DFT results

diamond-cubic Ge (space group Fd-3m), Ir on Ge's site, charge -1 by HSE06 (remark: rough, as its electronic state depends on the k-points) → Ir-Ge bond length (4 nearest Ge atoms) 2.36 Å